First-principles data

We ran HSE06 on In replacing Si near the interface of an amorphous SiO2 layer on amorphous InGaZnO4 (d = 0.2 Å from interface 1 into a-SiO2, local coordination 4 × O) (remark: one site in one model; this method missed its lab check; includes rebonding) and found that its ε_vert(0→-1) − E_VBM(a-InGaZnO4) is 2.86 eV, its E(q = -1, geometry of q = 0) − E(q = -1, relaxed geometry) is 1.74 eV and its mass-weighted structural difference between the equilibrium geometries in charge states 0 and -1 is 5.3 amu^½ Å.